At the HSE06 level, a film with its surfaces parallel to the (010) planes of Zn5Co2La (about 7 Å thick (on the ordered crystal's own axes), with Ag for the outermost Zn) shows a calculated band gap of 0.00 eV.
According to r²SCAN, the (0001) face of D024 Pt3Ti (4.5 Å film) has a mean distance to the nearest neighbour of 2.564 Å, a distance between the film's outermost nuclei of 2.355 Å and a shortest distance between two atoms of 2.564 Å.
According to GGA-PBEsol, Co4ZnGa3 (space group P4/mmm) has a lowest optical phonon at the zone centre (negative if imaginary) of 103.2 cm⁻¹.
According to r²SCAN, boron incorporated on the carbon sublattice (BC) in magnesium carbodiimide (space group P63/mmc) (25% B) (remark: doubtful: the moment doesn't fit the electron count, so bands are partly filled on this k-mesh) has a net spin moment of the cell of 0.866 μB and a largest spin moment on one atom of 0.260 μB.
At the r2SCAN+SOC level, the (110) face of AlRu4Ta2Ti (space group P4/mmm) (10.9 Å film) shows a calculated band gap of 0.00 eV.
According to r2SCAN+D4, a neutral arsenic vacancy (VAs) (site 3 of 4) in Al3As2Sb (space group Pm) (48-atom cell) has a net spin moment of the cell of 1 μB and a largest spin moment on one atom of 0.112 μB.
At the HSE06 level, a neutral tin vacancy (VSn) in Sn2AlBa3O9 (space group P-3m1) (30-atom cell) shows a density of states within about 0.4 eV of the Fermi level of 0.582 states/eV per atom.
According to GGA-PBEsol, lead incorporated on the aluminum sublattice (PbAl) (site 4 of 4) in Al3P2As (space group P-4m2) (1 in 24) (remark: doubtful) has a net spin moment of the cell of 0.168 μB and a largest spin moment on one atom of 0.020 μB.
According to GW (G₀W₀@r2SCAN), H3CdSeBr3 (space group P1) has a calculated band gap of 4.53 eV.
At the r2SCAN+rVV10 level, the (100) face of NiPtSi (space group P4/nmm) (12.4 Å film) shows a surface energy of 2.29 J/m².
At the EAM (force field) level, Ni5PtCoFe3 (space group Pm) shows a volume of 11.3 Å³ per atom.
According to LDA, the (010) face of RbCl2F (space group Cm) (4.6 Å film) (remark: doubtful: it includes the strain energy of another functional's geometry) has a surface energy of 0.16 J/m².